MnCr(PO<sub>4</sub>)<sub>2</sub> in P1 was studied in r²SCAN+U, where its energy of formation equals -2.33 eV per atom.
Hf<sub>4</sub>C<sub>2</sub>Sb in Cmcm was studied in r²SCAN, where its energy of formation equals -0.80 eV per atom.
Within r²SCAN, MgGeIrO6 in P-31c is found to have an energy of formation of -1.56 eV per atom.
Within r²SCAN+rVV10, K3Er3SnS8 in R-3m is found to have an energy of formation of -1.85 eV per atom.
CaRh<sub>6</sub>Se<sub>8</sub> in R-3 was studied in r²SCAN, where its energy of formation equals -0.60 eV per atom.
Y2NiIr2 in Immm was studied in r²SCAN, where its energy of formation equals -0.71 eV per atom.
CeZnGe in P6<sub>3</sub>/mmc was studied in r²SCAN, where its energy of formation equals -0.74 eV per atom.
CrMn<sub>2</sub>Ir<sub>5</sub> in Pbam was studied in r²SCAN, where its energy of formation equals -0.28 eV per atom.
Within r²SCAN, Mg2NiGe2 in C2/m is found to have an energy of formation of -0.29 eV per atom.
Within r²SCAN+U, AgCu<sub>2</sub>NiCl<sub>6</sub> in R-3 is found to have an energy of formation of -0.72 eV per atom.
Within r²SCAN, ScTiPd4Al2 in P4/mmm is found to have an energy of formation of -0.88 eV per atom.
CsGd<sub>2</sub>CuTe<sub>4</sub> in C2/m was studied in r²SCAN+rVV10, where its energy of formation equals -1.36 eV per atom.
Within r²SCAN, Zr<sub>2</sub>GeAs in R-3m is found to have an energy of formation of -1.08 eV per atom.
AtBaNiO₆ in #5 was studied in r²SCAN+U, where its energy of formation equals -1.20 eV per atom.
Within r²SCAN, Co<sub>5</sub>Ni<sub>2</sub>Ga in Amm2 is found to have an energy of formation of -0.04 eV per atom.
Within r²SCAN+U, Sr<sub>3</sub>CaFe<sub>4</sub>O<sub>12</sub> in P4/mmm is found to have an energy of formation of -2.22 eV per atom.
Fe<sub>2</sub>Zn in P-3m1 was studied in r²SCAN, where its energy of formation equals 0.03 eV per atom.
TiNi9Ge2 in P4/mmm was studied in r²SCAN, where its energy of formation equals -0.32 eV per atom.
Within r²SCAN, Y<sub>6</sub>Ir<sub>2</sub>Sn in Immm is found to have an energy of formation of -0.73 eV per atom.
YScNi<sub>2</sub>B<sub>2</sub>C<sub>2</sub> in P4mm was studied in r²SCAN, where its energy of formation equals -0.59 eV per atom.
Within r²SCAN, FrAm<sub>2</sub>F<sub>8</sub> in C2/m is found to have an energy of formation of -3.67 eV per atom.
Ni3S4 in C2/m was studied in r²SCAN, where its energy of formation equals -0.40 eV per atom. When Ni3S4 (Fd-3m) is measured, the formation enthalpy is -301.2 kJ/mol (298 K).
WRhB in Cmcm was studied in r²SCAN, where its energy of formation equals -0.27 eV per atom.
RaMn<sub>2</sub>O(PO<sub>4</sub>)<sub>2</sub> in C2 was studied in r²SCAN+U, where its energy of formation equals -2.55 eV per atom.